Calculated properties

At the r²SCAN+U level, CrSO$_4$·3H$_2$O (Cc) shows a vibrational free energy (50 K) of 177 meV/atom, a vibrational free energy (100 K) of 175 meV/atom, a vibrational free energy (200 K) of 168 meV/atom, a vibrational free energy (298 K) of 156 meV/atom, a vibrational free energy (600 K) of 95 meV/atom and a vibrational free energy (1000 K) of -29 meV/atom.
At the r²SCAN level, Hf2O(PO4)2 (Cmce) shows a vibrational free energy (50 K) of 89 meV/atom, a vibrational free energy (100 K) of 88 meV/atom, a vibrational free energy (200 K) of 80 meV/atom, a vibrational free energy (298 K) of 66 meV/atom, a vibrational free energy (600 K) of -10 meV/atom and a vibrational free energy (1000 K) of -162 meV/atom.
According to r²SCAN, AgCuO$_4$Sb (Imma) has a vibrational free energy (50 K) of 61 meV/atom, a vibrational free energy (100 K) of 58 meV/atom, a vibrational free energy (200 K) of 46 meV/atom, a vibrational free energy (298 K) of 27 meV/atom, a vibrational free energy (600 K) of -70 meV/atom and a vibrational free energy (1000 K) of -254 meV/atom.
At the r²SCAN level, As$_2$Ni$_4$Sc (P4$_2$/mnm) shows a vibrational free energy (50 K) of 35 meV/atom, a vibrational free energy (100 K) of 32 meV/atom, a vibrational free energy (200 K) of 16 meV/atom, a vibrational free energy (298 K) of -10 meV/atom, a vibrational free energy (600 K) of -134 meV/atom and a vibrational free energy (1000 K) of -356 meV/atom.